Formula  Space group  Functional  Result
AuHfN  Pmmn, no. 59  r2SCAN  bulk modulus K 142 GPa
ordered Cs1.5Na0.5OsO4  P-3m1, no. 164  HSE06  calculated Eg (direct) 2.52 eV
ordered InBr0.8Cl0.2  R-3m, no. 166  HSE06  calculated band gap Eg 1.6 eV
CeZn  Pm-3m, no. 221  r2SCAN  d ln M/d ln V 0.74; bulk modulus of elasticity 44.5 GPa
Y2Rh3CuGe4  P-4m2, no. 115  r2SCAN  formation energy per atom -0.8 eV atom⁻¹
V2Ru5P  Pbam  r2SCAN  first-neighbor distance r(Ru–P) 2.39 Å; first-neighbor distance r(V–Ru) 2.49 Å
C16H10O10Zn2  P-1  r2SCAN + spin-orbit coupling  valence-band spin splitting 0.00 meV; valence-band spin-splitting coefficient α 0.00 eV Å; spin splitting of the conduction band 0.00 meV; conduction-band spin-splitting constant α 0.00 eV Å
La3ScAg4  P4/mmm  r2SCAN  modulus of elasticity in shear 18.5 GPa; elastic modulus 50.4 GPa; Poisson's ratio 0.36; D_calc 7.26 g/cm³; bulk modulus of elasticity 58.8 GPa; elastic anisotropy (universal index) 1.1